DFT results

* FeSiAsP in Pnma: G0W0@r2SCAN (with r2SCAN's spin-orbit coupling added) calculated minimum direct band gap (G0W0+SOC) 0.67 eV, calculated Eg,dir − Eg (G0W0+SOC) 0.10 eV
* Ge2TeI2 in R-3m: G0W0@r2SCAN (with r2SCAN's spin-orbit coupling added) calculated minimum direct band gap (G0W0+SOC) 1.45 eV, calculated Eg,dir − Eg (G0W0+SOC) 0.00 eV
* MoO3 in Ama2: G0W0@r2SCAN (with r2SCAN's spin-orbit coupling added) calculated minimum direct band gap (G0W0+SOC) 5.13 eV, calculated Eg,dir − Eg (G0W0+SOC) 1.00 eV
* Bi2Ge2O7 in I-42d: G0W0@r2SCAN (with r2SCAN's spin-orbit coupling added) calculated minimum direct band gap (G0W0+SOC) 4.19 eV, calculated Eg,dir − Eg (G0W0+SOC) 0.54 eV
* Pb2HfS4 in Pbam: G0W0@r2SCAN (with r2SCAN's spin-orbit coupling added) calculated minimum direct band gap (G0W0+SOC) 1.82 eV, calculated Eg,dir − Eg (G0W0+SOC) 0.00 eV
* Y5TaWO12 in C2: G0W0@r2SCAN (with r2SCAN's spin-orbit coupling added) calculated minimum direct band gap (G0W0+SOC) 2.99 eV, calculated Eg,dir − Eg (G0W0+SOC) 0.18 eV
* Y3ZnPO3F2 in P4/nmm: G0W0@r2SCAN (with r2SCAN's spin-orbit coupling added) calculated minimum direct band gap (G0W0+SOC) 2.62 eV, calculated Eg,dir − Eg (G0W0+SOC) 0.00 eV
* Ga2SbAs in I-42d: G0W0@r2SCAN (with r2SCAN's spin-orbit coupling added) calculated minimum direct band gap (G0W0+SOC) 0.93 eV, calculated Eg,dir − Eg (G0W0+SOC) 0.00 eV
* NaLiBi2Se4 in P2/m: G0W0@r2SCAN (with r2SCAN's spin-orbit coupling added) calculated minimum direct band gap (G0W0+SOC) 1.25 eV, calculated Eg,dir − Eg (G0W0+SOC) 0.02 eV
* SbTe2F6 in P-1: G0W0@r2SCAN (with r2SCAN's spin-orbit coupling added) calculated minimum direct band gap (G0W0+SOC) 2.58 eV, calculated Eg,dir − Eg (G0W0+SOC) 0.30 eV
* ZnInF3 in Pm-3m: G0W0@r2SCAN (with r2SCAN's spin-orbit coupling added) calculated minimum direct band gap (G0W0+SOC) 5.22 eV, calculated Eg,dir − Eg (G0W0+SOC) 0.29 eV
* MgSi7P2 in I-4m2: G0W0@r2SCAN calculated minimum direct band gap (G0W0+SOC) 1.07 eV, calculated Eg,dir − Eg (G0W0+SOC) 0.03 eV
* Be2GaAlSbAsTe2 in P21: G0W0@r2SCAN (with r2SCAN's spin-orbit coupling added) calculated minimum direct band gap (G0W0+SOC) 2.10 eV, calculated Eg,dir − Eg (G0W0+SOC) 0.00 eV
* BiTaO4 in P2/c: G0W0@r2SCAN (with r2SCAN's spin-orbit coupling added) calculated minimum direct band gap (G0W0+SOC) 3.92 eV, calculated Eg,dir − Eg (G0W0+SOC) 0.34 eV
* RbScSnO4 in Pm: G0W0@r2SCAN (with r2SCAN's spin-orbit coupling added) calculated minimum direct band gap (G0W0+SOC) 5.43 eV, calculated Eg,dir − Eg (G0W0+SOC) 0.22 eV
* KBeAs in P63/mmc: G0W0@r2SCAN (with r2SCAN's spin-orbit coupling added) calculated minimum direct band gap (G0W0+SOC) 2.18 eV, calculated Eg,dir − Eg (G0W0+SOC) 0.00 eV
* Li6AcSb3 in R-3m: G0W0@r2SCAN (with r2SCAN's spin-orbit coupling added) calculated minimum direct band gap (G0W0+SOC) 1.36 eV, calculated Eg,dir − Eg (G0W0+SOC) 0.56 eV
* Ga2Al2GeSb2Te in P222: G0W0@r2SCAN (with r2SCAN's spin-orbit coupling added) calculated minimum direct band gap (G0W0+SOC) 1.23 eV, calculated Eg,dir − Eg (G0W0+SOC) 0.00 eV
* Ca3MgTe2Se2 in Pmm2: G0W0@r2SCAN (with r2SCAN's spin-orbit coupling added) calculated minimum direct band gap (G0W0+SOC) 3.02 eV, calculated Eg,dir − Eg (G0W0+SOC) 0.00 eV
* PbBeF4 in Pnma: G0W0@r2SCAN (with r2SCAN's spin-orbit coupling added) calculated minimum direct band gap (G0W0+SOC) 8.21 eV, calculated Eg,dir − Eg (G0W0+SOC) 0.18 eV
* Tl3CdBr2Cl3 in C2/m: G0W0@r2SCAN (with r2SCAN's spin-orbit coupling added) calculated minimum direct band gap (G0W0+SOC) 3.90 eV, calculated Eg,dir − Eg (G0W0+SOC) 0.34 eV
* MgHgTe2 in I-42d: G0W0@r2SCAN (with r2SCAN's spin-orbit coupling added) calculated minimum direct band gap (G0W0+SOC) 1.68 eV, calculated Eg,dir − Eg (G0W0+SOC) 0.00 eV
* Ca2CdS3 in P-3m1: G0W0@r2SCAN (with r2SCAN's spin-orbit coupling added) calculated minimum direct band gap (G0W0+SOC) 4.41 eV, calculated Eg,dir − Eg (G0W0+SOC) 0.18 eV
* Cs2Sr2Te3 in R-3m: G0W0@r2SCAN (with r2SCAN's spin-orbit coupling added) calculated minimum direct band gap (G0W0+SOC) 2.90 eV, calculated Eg,dir − Eg (G0W0+SOC) 0.06 eV
* wurtzite ZnTe in P63mc: G0W0@r2SCAN (with r2SCAN's spin-orbit coupling added) calculated minimum direct band gap (G0W0+SOC) 2.28 eV, calculated Eg,dir − Eg (G0W0+SOC) 0.00 eV
* CdAl2GeAs4 in I-42m: G0W0@r2SCAN (with r2SCAN's spin-orbit coupling added) calculated minimum direct band gap (G0W0+SOC) 1.81 eV, calculated Eg,dir − Eg (G0W0+SOC) 0.00 eV
* cubic perovskite SrGeO3: G0W0@r2SCAN (with r2SCAN's spin-orbit coupling added) calculated minimum direct band gap (G0W0+SOC) 3.29 eV, calculated Eg,dir − Eg (G0W0+SOC) 0.72 eV
* montroydite (HgO): G0W0@r2SCAN (with r2SCAN's spin-orbit coupling added) calculated minimum direct band gap (G0W0+SOC) 2.87 eV, calculated Eg,dir − Eg (G0W0+SOC) 0.44 eV
* K3AgSn3Se8 in P4/nbm: G0W0@r2SCAN (with r2SCAN's spin-orbit coupling added) calculated minimum direct band gap (G0W0+SOC) 2.34 eV, calculated Eg,dir − Eg (G0W0+SOC) 0.01 eV
* CdSiN2 in Pna21: G0W0@r2SCAN (with r2SCAN's spin-orbit coupling added) calculated minimum direct band gap (G0W0+SOC) 3.64 eV, calculated Eg,dir − Eg (G0W0+SOC) 0.55 eV
* Cd3Te2Cl2 in Amm2: G0W0@r2SCAN (with r2SCAN's spin-orbit coupling added) calculated minimum direct band gap (G0W0+SOC) 2.19 eV, calculated Eg,dir − Eg (G0W0+SOC) 0.02 eV
* LiInS2 in R-3m: G0W0@r2SCAN (with r2SCAN's spin-orbit coupling added) calculated minimum direct band gap (G0W0+SOC) 3.24 eV, calculated Eg,dir − Eg (G0W0+SOC) 0.20 eV